formula & space group & functional & remark & energy at which direct absorption first reaches 1 per micrometre [eV] & theoretical absorption threshold measured from the band-gap energy [eV] & energy at which direct absorption first reaches 10 per micrometre [eV] & direct absorption coefficient at 589 nm [per μm] & ideal PCE at 0.5 μm absorber thickness (direct transitions only) [%] \\
\hline
orthorhombic AlCrF6Na & Imma & r2SCAN+U shifted to the HSE06 gap & - & 5.07 & 1.15 & 5.23 & 0.00 & 0.0 \\
monoclinic Co3Li3MnO8 & C2/m & r2SCAN+U shifted to the HSE06 gap & - & 3.29 & 0.20 & 3.63 & 0.00 & 2.5 \\
Rb2KAgO2 & Pnnm & r2SCAN+rVV10 shifted to the HSE06 gap & - & 3.58 & 0.59 & 4.13 & 0.00 & 0.9 \\
Ca4YO(BO3)3 & Cm & r2SCAN shifted to the HSE06 gap & - & 6.98 & 0.73 & 7.59 & 0.00 & 0.0 \\
tetragonal Br5Cs2IPa & I4mm & r2SCAN+rVV10 shifted to the HSE06 gap & - & 4.42 & 1.08 & 5.76 & 0.00 & 0.0 \\
Li2AgBiCl6 & R3 & r2SCAN shifted to the HSE06 gap & - & 4.60 & 0.38 & 4.76 & 0.00 & 0.0 \\
monoclinic Cl6RbTiZn & C2 & r2SCAN+U+rVV10 shifted to the HSE06 gap & - & 2.86 & 0.02 & 4.81 & 0.00 & 1.5 \\
monoclinic Rb3S6SmTb2 & C2/m & r2SCAN+rVV10 shifted to the HSE06 gap & 4f levels left out & 3.76 & 0.60 & 3.84 & 0.00 & 0.3 \\
triclinic CuF8H2Sn & P-1 & r2SCAN+rVV10 shifted to the HSE06 gap & - & 5.23 & 0.11 & 7.85 & 0.00 & 0.0 \\
monoclinic Ca7CuO12Pt2 & C2 & r2SCAN shifted to the HSE06 gap & - & 3.23 & 0.05 & 5.07 & 0.00 & 2.5 \\
orthorhombic BeGeRb2Se4 & Fddd & r2SCAN+rVV10 shifted to the HSE06 gap & - & 3.01 & 0.29 & 3.61 & 0.00 & 4.2 \\
C12H12FN5O3 & P-1 & r2SCAN+rVV10 shifted to the HSE06 gap & - & 4.52 & 0.05 & 4.55 & 0.00 & 0.0 \\